Calculated properties

a-InGaZnO4 at a low density of 4.75 g/cm³, Ga atom (bonded to 4 O; 3.93 Å from the defect) at an O vacancy holding one H (charge -1; as H on metal; the missing O was bonded to 1 Ga and 2 Zn; nearest metals Ga at 1.8 Å, Zn at 2.3 Å, Zn at 2.7 Å, In at 3.1 Å and Ga at 3.8 Å)
functional: r2SCAN
remark: not checked against measurements; a learned potential made the glass; metals trap two of the electrons, and in HSE06 such forms are almost never as stable as charge +1; without the cell's charged background, about 0.2 eV higher per unit of positive charge; with the core hole its sign may differ
initial-state contribution to the Ga 1s binding energy shift from the average over Ga atoms in the defect-free film: -0.44 eV
initial-state ΔBE(Ga 1s) vs. the same atom without the defect: 0.10 eV

a-InGaZnO (In:Ga:Zn = 1:3:2), Ga atom (with a share of the trapped electrons; neighbours O at 1.88, 1.89 and 1.90 Å; nearest metal Ga at 2.48 Å; 1.66 Å from the defect) at an O vacancy holding one H (charge -1; as H on metal; the missing O was bonded to 1 In and 2 Ga; nearest metals Ga at 1.5 Å, Ga at 1.7 Å, In at 2.7 Å, Zn at 3.1 Å and In at 3.5 Å)
functional: r2SCAN
remark: not checked against measurements; a learned potential made the glass; metals trap two of the electrons, and in HSE06 such forms are almost never as stable as charge +1; without the cell's charged background, about 0.2 eV higher per unit of positive charge; with the core hole its sign may differ
initial-state contribution to the Ga 1s binding energy shift from the average over Ga atoms in the defect-free film: 0.10 eV
initial-state ΔBE(Ga 1s) vs. the same atom without the defect: -0.20 eV

a-InGaZnO (In:Ga:Zn = 2:3:1), Ga atom (neighbours O at 1.80, 1.85, 1.89 and 1.89 Å; nearest metal Ga at 2.91 Å; 2.92 Å from the defect) at interstitial H (charge +1; as a hydroxyl; nearest metals Ga at 2.6 Å, Zn at 2.6 Å, Ga at 2.6 Å, Ga at 2.9 Å and Ga at 3.3 Å)
functional: r2SCAN
remark: not checked against measurements; a learned potential made the glass; without the cell's charged background, about 0.2 eV higher per unit of positive charge; with the core hole its sign may differ
initial-state contribution to the Ga 1s binding energy shift from the average over Ga atoms in the defect-free film: 0.51 eV
initial-state ΔBE(Ga 1s) vs. the same atom without the defect: 0.43 eV

am-Ga2O3, Ga atom (bonded to 5 O; 3.53 Å from the defect) at an O vacancy (charge +2; the missing O was bonded to 3 Ga; nearest metals Ga at 2.4 Å, Ga at 2.4 Å, Ga at 3.0 Å, Ga at 3.2 Å and Ga at 3.5 Å)
functional: r2SCAN
remark: not checked against measurements; a learned potential made the glass; includes a lasting rearrangement of the glass; without the cell's charged background, about 0.2 eV higher per unit of positive charge; with the core hole its sign may differ
initial-state contribution to the Ga 1s binding energy shift from the average over Ga atoms in the defect-free film: 0.23 eV
initial-state ΔBE(Ga 1s) vs. the same atom without the defect: 0.08 eV

amorphous In-Ga-Zn oxide (In:Ga:Zn = 2:1:1), Ga atom (bonded to 4 O; to 5 O without the defect; 2.50 Å from the defect) at an O vacancy (charge +2; the missing O was bonded to 2 In and 2 Ga; nearest metals In at 2.2 Å, In at 2.5 Å, Ga at 2.5 Å, Ga at 2.6 Å and In at 3.0 Å)
functional: r2SCAN
remark: not checked against measurements; a learned potential made the glass; includes a lasting rearrangement of the glass; without the cell's charged background, about 0.2 eV higher per unit of positive charge; with the core hole its sign may differ
initial-state contribution to the Ga 1s binding energy shift from the average over Ga atoms in the defect-free film: 0.07 eV
initial-state ΔBE(Ga 1s) vs. the same atom without the defect: 0.16 eV

amorphous ternary oxide containing indium and gallium in a mole ratio of 1 to 1, Ga atom (bonded to 5 O; 2.51 Å from the defect) at interstitial H (charge -1; as a hydroxyl; nearest metals Ga at 2.5 Å, In at 2.6 Å, In at 2.8 Å, In at 2.9 Å and In at 3.0 Å)
functional: r2SCAN
remark: not checked against measurements; a learned potential made the glass; metals trap two of the electrons, and in HSE06 such forms are almost never as stable as charge +1; includes a lasting rearrangement of the glass; without the cell's charged background, about 0.2 eV higher per unit of positive charge; with the core hole its sign may differ
initial-state contribution to the Ga 1s binding energy shift from the average over Ga atoms in the defect-free film: -0.30 eV
initial-state ΔBE(Ga 1s) vs. the same atom without the defect: 0.10 eV

amorphous ternary oxide containing indium and gallium in a mole ratio of 1 to 5, Ga atom (bonded to 4 O; 3.71 Å from the defect) at an O vacancy holding one H (charge -1; as H on metal; the missing O was bonded to 3 Ga; nearest metals Ga at 1.9 Å, Ga at 2.0 Å, Ga at 2.6 Å, Ga at 3.2 Å and Ga at 3.4 Å)
functional: r2SCAN
remark: not checked against measurements; a learned potential made the glass; metals trap two of the electrons, and in HSE06 such forms are almost never as stable as charge +1; without the cell's charged background, about 0.2 eV higher per unit of positive charge; with the core hole its sign may differ
initial-state contribution to the Ga 1s binding energy shift from the average over Ga atoms in the defect-free film: -0.30 eV
initial-state ΔBE(Ga 1s) vs. the same atom without the defect: -0.09 eV

a-InGaZnO (In:Ga:Zn = 2:1:2), Ga atom (neighbours O at 1.81, 1.84 and 1.84 Å; H at 1.65 Å; nearest metal Zn at 3.12 Å; 1.65 Å from the defect) at an O vacancy holding one H (charge -1; as H on metal; the missing O was bonded to 1 In, 1 Ga and 1 Zn; nearest metals Ga at 1.8 Å, Zn at 2.0 Å, In at 2.5 Å, Zn at 3.0 Å and Zn at 3.3 Å)
functional: r2SCAN
remark: not checked against measurements; a learned potential made the glass; it may ionize in a larger cell; metals trap two of the electrons, and in HSE06 such forms are almost never as stable as charge +1; includes a lasting rearrangement of the glass; without the cell's charged background, about 0.2 eV higher per unit of positive charge; with the core hole its sign may differ
initial-state contribution to the Ga 1s binding energy shift from the average over Ga atoms in the defect-free film: 0.39 eV
initial-state ΔBE(Ga 1s) vs. the same atom without the defect: 0.48 eV

amorphous ternary oxide containing indium and gallium in a mole ratio of 1 to 2, Ga atom (bonded to 5 O; 3.08 Å from the defect) at an O vacancy holding one H (charge -1; as H on metal; the missing O was bonded to 2 In and 1 Ga; nearest metals Ga at 1.5 Å, In at 2.0 Å, In at 2.4 Å, Ga at 3.0 Å and Ga at 3.4 Å)
functional: r2SCAN
remark: not checked against measurements; a learned potential made the glass; metals trap two of the electrons, and in HSE06 such forms are almost never as stable as charge +1; without the cell's charged background, about 0.2 eV higher per unit of positive charge; with the core hole its sign may differ
initial-state contribution to the Ga 1s binding energy shift from the average over Ga atoms in the defect-free film: 0.14 eV
initial-state ΔBE(Ga 1s) vs. the same atom without the defect: -0.02 eV

amorphous In-Ga-Zn oxide (In:Ga:Zn = 2:2:1), Ga atom (bonded to 5 O; 3.58 Å from the defect) at interstitial H (charge -1; as a hydroxyl; nearest metals Ga at 2.4 Å, In at 2.6 Å, In at 2.7 Å, In at 3.2 Å and In at 3.2 Å)
functional: r2SCAN
remark: not checked against measurements; a learned potential made the glass; metals trap two of the electrons, and in HSE06 such forms are almost never as stable as charge +1; includes a lasting rearrangement of the glass; without the cell's charged background, about 0.2 eV higher per unit of positive charge; with the core hole its sign may differ
initial-state contribution to the Ga 1s binding energy shift from the average over Ga atoms in the defect-free film: -0.17 eV
initial-state ΔBE(Ga 1s) vs. the same atom without the defect: -0.08 eV

a-InGaZnO (In:Ga:Zn = 1:2:1), Ga atom (bonded to 5 O; 3.10 Å from the defect) at an O vacancy (charge 0; the missing O was bonded to 2 Ga and 1 Zn; nearest metals Zn at 1.6 Å, Ga at 1.6 Å, Ga at 1.6 Å, Ga at 3.1 Å and Ga at 3.3 Å)
functional: r2SCAN
remark: not checked against measurements; a learned potential made the glass; with the core hole its sign may differ
initial-state contribution to the Ga 1s binding energy shift from the average over Ga atoms in the defect-free film: 0.16 eV
initial-state ΔBE(Ga 1s) vs. the same atom without the defect: -0.02 eV

amorphous ternary oxide containing gallium and zinc in a mole ratio of 1 to 2, Ga atom (bonded to 4 O; 3.64 Å from the defect) at interstitial H (charge -1; as a hydroxyl; nearest metals Ga at 2.3 Å, Zn at 2.3 Å, Zn at 2.4 Å, Zn at 2.6 Å and Zn at 2.7 Å)
functional: r2SCAN
remark: not checked against measurements; a learned potential made the glass; metals trap two of the electrons, and in HSE06 such forms are almost never as stable as charge +1; includes a lasting rearrangement of the glass; without the cell's charged background, about 0.2 eV higher per unit of positive charge; with the core hole its sign may differ
initial-state contribution to the Ga 1s binding energy shift from the average over Ga atoms in the defect-free film: 0.26 eV
initial-state ΔBE(Ga 1s) vs. the same atom without the defect: -0.32 eV